DFT results

| crystal | space group | theory | result |
|---|---|---|---|
| triclinic LiTl2GdCl6 | P-1, no. 2 | r2SCAN+rVV10 | Gd atomic magnetic moment μ(Gd) 6.94 μ_B |
| NiMn2Cl6 | C2/m | r2SCAN+U+rVV10 shifted to the HSE06 gap | absorption threshold for vertical transitions at α = 1 μm⁻¹ 3.88 eV; calculated onset–gap separation (E_onset − E_gap) 0.14 eV; absorption threshold for vertical transitions at α = 10 μm⁻¹ 5.16 eV; linear absorption coefficient (direct transitions, 589 nm) 0.00 per μm; η_max of an ideal 0.5 μm thick solar cell (direct transitions only) 0.1 % |
| La4C5 | Pbam | DFT (r2SCAN) | La 5d partial density of states at the Fermi level per eV per La atom 0.62; La 4f partial density of states at the Fermi level per eV per La atom 0.080; C 2p partial density of states at the Fermi level per eV per C atom 0.21 |
| monoclinic Tl3GaTh2Te6 | C2/m, no. 12 | r2SCAN+rVV10 | centre of gravity of the occupied Te 5p states with respect to the top of the valence band -2.69 eV |
| monoclinic AlSeBr7 | Pc, no. 7 | r2SCAN+rVV10 | effective mass of holes in a direction inclined at 27° to [101] 2.5 m_e; effective mass of holes in a direction inclined at 15° to [10−1] 13 m_e; effective hole mass parallel to b 17 m_e |
| rhombohedral Sc4RhAgGa2 | R-3m, no. 166 | DFT (r2SCAN) | average interband contribution to Im(ε) in the 800–2500 nm range 23 |
| LaCoAl | P21/c | DFT (r2SCAN) | small-sphere absorption in water over the 400–700 nm range 13 μm²/μm³; small-sphere absorption in water over the 700–1350 nm range 5.7 μm²/μm³ |
| Ca3YS4 | Pmmm | DFT (r2SCAN) | yttrium 4d occupation number per atom 2.1; sulfur 3p occupation number per atom 5.2; centroid of the occupied S 3p PDOS (E_F = 0) -4.76 eV |
| triclinic (C6H10N2)(ClO4)2 | P-1, no. 2 | r2SCAN+rVV10 shifted to the HSE06 gap | absorption threshold for vertical transitions at α = 1 μm⁻¹ 5.72 eV; calculated onset–gap separation (E_onset − E_gap) 0.01 eV; absorption threshold for vertical transitions at α = 10 μm⁻¹ 5.73 eV; linear absorption coefficient (direct transitions, 589 nm) 0.00 per μm; η_max of an ideal 0.5 μm thick solar cell (direct transitions only) 0.0 % |
| Cu2MgO4 | I41/amd | DFT (r2SCAN) | hole effective mass in the ab plane 6.6 m_e; hole effective mass along [001] 2.6 m_e |
| ScRh2B2 | I4/mmm | DFT (r2SCAN) | electric field gradient V_zz at Sc -4.82 ×10²¹ V/m²; η of the EFG at Sc 0.00; Sc quadrupolar coupling magnitude 25.7 MHz; max. NQR freq. (Sc) 5.50 MHz; electric field gradient V_zz at Rh 9.03 ×10²¹ V/m²; η of the EFG at Rh 0.00 |
| monoclinic CaN2 | C2/c, no. 15 | DFT (r2SCAN) | worst-axis resistivity scaling figure of merit ρ_0 × λ 368 ×10⁻¹⁶ Ω m² |
| K6U5O15(AsO4)2 | P21/c | DFT (r2SCAN) | arsenic 4s occupation number per atom 0.5; centre of gravity of the occupied As 4s states with respect to the top of the valence band -8.45 eV; arsenic 4p occupation number per atom 1.2; centre of gravity of the occupied As 4p states with respect to the top of the valence band -4.91 eV; oxygen 2p occupation number per atom 4.6; centre of gravity of the occupied O 2p states with respect to the top of the valence band -2.41 eV |
| monoclinic Ba2YV3O11 | P21/c, no. 14 | hybrid DFT (HSE06) | calculated minimum direct band gap 5.07 eV; calculated electronic band gap E_g with SOC included 5.07 eV |
| hexagonal La3CoSiS7 | P63, no. 173 | DFT (r2SCAN) | mean combined spin moment of each Co atom and the polarization it induces 1.98 μ_B |
| monoclinic HfZr2Pd4Sb4 | Pm, no. 6 | hybrid DFT (HSE06) | calculated electronic band gap E_g with SOC included 0.00 eV |